Task: estimate the HSE06 result for kieserite-type MgSeO₄·H₂O.
Answer: calculated Eg (direct) 5.88 eV

Q: What does r2SCAN, static, by perturbation theory give for monoclinic ordered PbZr₀.₅Ti₀.₅O₃ (space group Cm, monoclinic)?
A: The static Kurtz–Perry effective NLO coefficient dKP is 7.74 pm/V and the maximum co-polarised NLO coefficient d in the static limit is 13.21 pm/V.

Task: estimate the r²SCAN result for trigonal BiGaTeO₆ (space group P3̄1c, trigonal).
Answer: electron effective mass 0.48 mₑ

Q: What does r²SCAN give for tetragonal LaRu₂Ge₂ (space group I4/mmm, tetragonal)?
A: The formation energy from the elements is -0.7 eV/atom.

Q: What does r²SCAN give for rhombohedral Sc₄B₃C (space group R3̄m, rhombohedral)?
A: The average volume per atom is 14 Å^3/atom.

Q: What does derived from HSE06 and from r2SCAN's bands fitted to HSE06's (with spin-orbit coupling) give for orthorhombic KBeB₂N₃ (space group Cmcm, orthorhombic) (temperature: 300, bands: hse06, carriers: holes, doping: 19)?
A: The calculated band gap with SOC is 2.91 eV.

Task: estimate the r2SCAN+rVV10 result for Hf2Ge2Te5Se (space group Cm).
Answer: calculated energy gap 0.3 eV

Q: What does r²SCAN give for triclinic Bi(BF₄)F₂ (space group P1, triclinic)?
A: The density is 5.26 g/cc, the decomposition energy ΔEd (compound minus competing phases) is 12 meV/atom and the atomization energy per atom is 4.53 eV/atom.